Simulation summary

When TaTi (space group P4/nmm) (+3% biaxial strain in the (100) plane) is calculated with DFT-PBEsol, the density of states within about 0.2 eV of the Fermi level is 1.879 states/eV per atom, the mean Fermi velocity is 3.147 10⁵ m/s, the energy relative to the unstrained cell is 15.67 meV/atom and the mean in-plane stress, positive in tension is 4.494 GPa.
We ran DFT-r2SCAN on Lu4 N1 O3 (space group Pm-3m) (on the lattice of Sc4NO3) and found that its density of states within about 0.2 eV of the Fermi level is 0.231 states/eV per atom, its shear modulus (Hill average) is 163.8 GPa, its Young's modulus (Hill average) is 422.4 GPa, its elastic constant C11 is 758.9 GPa, its elastic constant C12 is 121.8 GPa and its elastic constant C44 is 101.4 GPa.
When Ag1 Ga2 In1 Sc4 (space group R-3m) (at 12 GPa) is calculated with DFT-PBEsol, the density of states within about 0.2 eV of the Fermi level is 0.852 states/eV per atom.
When Au3 Y4 Zn1 (space group P4/mmm) (-2% biaxial strain in the (001) plane) is calculated with r2SCAN+SOC, the density of states within about 0.2 eV of the Fermi level is 0.563 states/eV per atom and the mean in-plane stress, positive in tension is -2.591 GPa.
We ran optB88-vdW on Cr1 N4 Ti1 V2 (space group Cmmm) (remark: doubtful) and found that its density of states within about 0.2 eV of the Fermi level is 0.799 states/eV per atom, its spin polarisation near the Fermi level is -5.98 % and its largest spin moment on one atom is 1.778 μB.
We ran MS-PBEl on Ir2PtGa3 (space group P4/mmm) (remark: doubtful: the cell isn't fully relaxed) and found that its density of states within about 0.2 eV of the Fermi level is 0.498 states/eV per atom.
When Sc4CoPd2Zn (space group R-3m) is calculated with optPBE-vdW, the density of states within about 0.2 eV of the Fermi level is 0.684 states/eV per atom.
When Ge1 Mg3 Sc2 (space group Pm) is calculated with rev-vdW-DF2, the density of states within about 0.2 eV of the Fermi level is 0.907 states/eV per atom.
We ran TASK on Ba2PtCuSb2 (space group P-6m2) (+3% biaxial strain in the (0001) plane, other dimensions held) and found that its density of states within about 0.2 eV of the Fermi level is 0.438 states/eV per atom.
When MnNi7 (space group P-6m2) is calculated with DFT-PBEsol, the density of states within about 0.2 eV of the Fermi level is 1.446 states/eV per atom, the spin polarisation near the Fermi level is -63.17 % and the largest spin moment on one atom is 3.080 μB.
We ran DFT-PBEsol on Cr1 Mn3 Mo4 (space group P4/mmm) (remark: doubtful) and found that its density of states within about 0.2 eV of the Fermi level is 1.217 states/eV per atom, its spin polarisation near the Fermi level is 4.28 % and its largest spin moment on one atom is 0.822 μB.
When Pd2InPb3 (space group Fmm2) is calculated with DFT-PBEsol, the density of states within about 0.2 eV of the Fermi level is 0.400 states/eV per atom, the shear modulus (Hill average) is 27.34 GPa, the Young's modulus (Hill average) is 73.76 GPa, the Poisson's ratio (Hill average) is 0.349, the longitudinal speed of sound in a polycrystal is 3.151 km/s and the transverse speed of sound in a polycrystal is 1.517 km/s.
When Nb2AlC MAX phase (+3.6% shear strain between [1-100] and [11-20]) is calculated with WC, the density of states within about 0.2 eV of the Fermi level is 0.400 states/eV per atom.
We ran DFT-r2SCAN on C1 N1 Ti2 (space group C2/m) (+1.5% uniaxial strain along [100]) and found that its density of states within about 0.2 eV of the Fermi level is 0.317 states/eV per atom, its energy relative to the unstrained cell is 3.251 meV/atom and its uniaxial stress, positive in tension is 7.274 GPa.
We ran DFT-PBEsol on Fe1 La2 Sc1 Se6 (space group Fm-3m) (at 1 GPa) and found that its density of states within about 0.2 eV of the Fermi level is 0.568 states/eV per atom, its spin polarisation near the Fermi level is -82.62 % and its largest spin moment on one atom is 0.882 μB.
We ran DFT-r2SCAN on In3 P2 Sb1 (space group I4/mmm) (at 3 GPa) and found that its density of states within about 0.2 eV of the Fermi level is 0.464 states/eV per atom.
When Au4 Co1 Cu5 (space group P3m1) is calculated with SOGGA, the density of states within about 0.2 eV of the Fermi level is 0.478 states/eV per atom, the spin polarisation near the Fermi level is -35.18 % and the largest spin moment on one atom is 1.754 μB.
When Cu3 Ta2 (space group I4/mmm) is calculated with v2-sregTM, the density of states within about 0.2 eV of the Fermi level is 0.843 states/eV per atom.
When Al1 Pt6 (space group R-3) is calculated with DFT-PBEsol, the density of states within about 0.2 eV of the Fermi level is 0.842 states/eV per atom.
We ran DFT-PBEsol on Ag5Al4 (space group Immm) (-1.2% biaxial strain in the (010) plane) and found that its density of states within about 0.2 eV of the Fermi level is 0.336 states/eV per atom, its energy relative to the unstrained cell is 0.224 meV/atom and its mean in-plane stress, positive in tension is -0.170 GPa.
When Cu4 Pd1 Sr1 (space group P-6m2) is calculated with DFT-PBEsol, the density of states within about 0.2 eV of the Fermi level is 0.288 states/eV per atom.
When HfMoS2Te2 (space group P3m1) is calculated with DFT (LDA) (remark: doubtful: the average over energy may be far from the value at the Fermi level itself, and can even change the other way), the density of states within about 0.2 eV of the Fermi level is 0.503 states/eV per atom.
We ran SCAN on Hf3Rh2PdAl3 (space group P-62m) and found that its density of states within about 0.2 eV of the Fermi level is 0.454 states/eV per atom.
When Co2 Cu1 Ti3 (space group P-3m1) is calculated with DFT (LDA), the density of states within about 0.2 eV of the Fermi level is 1.289 states/eV per atom and the largest spin moment on one atom is 0.003 μB.
When Cd1 Fe4 Ga1 Ni2 (space group P-4m2) is calculated with r2SCAN-L, the density of states within about 0.2 eV of the Fermi level is 0.722 states/eV per atom, the spin polarisation near the Fermi level is -42.95 % and the largest spin moment on one atom is 2.757 μB.
When Bi1 N1 Ni1 O1 (space group P4/nmm) (at 3 GPa) is calculated with r2SCAN+rVV10, the density of states within about 0.2 eV of the Fermi level is 0.209 states/eV per atom.
When Pt4 Rh5 (space group I4/mmm) (+1.5% uniaxial strain along [110]) is calculated with TM, the density of states within about 0.2 eV of the Fermi level is 1.765 states/eV per atom.
When Ge2 Hf1 Ta2 (space group P4/mbm) (+2% uniaxial strain along [110], other dimensions held) is calculated with r2SCAN+SOC, the density of states within about 0.2 eV of the Fermi level is 0.240 states/eV per atom.
Experiment gives Dy2 O2 Se1 (P-3m1) an ordered moment of 9 μB (for Dy, 1.5 K). When Dy2 O2 Se1 (space group P-3m1) is calculated with EV93, the density of states within about 0.2 eV of the Fermi level is 2.199 states/eV per atom, the spin polarisation near the Fermi level is -99.96 % and the largest spin moment on one atom is 4.777 μB.
We ran DFT-PBEsol on Ge4 Ir3 La2 Rh1 (space group P-4m2) (remark: doubtful: the k-mesh, or the interpolation on it, may be too coarse) and found that its density of states within about 0.2 eV of the Fermi level is 0.572 states/eV per atom.
We ran HSE12s on Ir4 Mg1 Sc1 (space group F-43m) (on the lattice of MgYIr4) and found that its density of states within about 0.2 eV of the Fermi level is 0.681 states/eV per atom.
We ran DFT-r2SCAN on Al4 Co1 Cu4 Ni1 (space group Cm) and found that its density of states within about 0.2 eV of the Fermi level is 0.512 states/eV per atom.